First-principles data

thermal ALD of Ni2Si on Ni-terminated δ-Ni2Si(100) (axes b < a < c) from Ni(iPr-amd)2, then SiHCl3, then H2, doses: 10 Pa for 2 s then 100 Pa for 10 s then 100 Pa for 10 s, with 5 s purges, iPr-amd: N,N'-diisopropylacetamidinate | a mean-field microkinetic model on r²SCAN+rVV10//rev-vdW-DF2 (worse than guessing on published processes) (remark: this model missed its lab check; growth from the precursor alone may be false; the model has no sink for the precursor's carbon, so any that stays limits growth; self-limited growth, off the film's composition, with solid Si3N4 favoured) | net Ni deposition per ALD cycle at 200 °C 0.16 atoms/nm² | net Si deposition per ALD cycle at 200 °C 0.15 atoms/nm²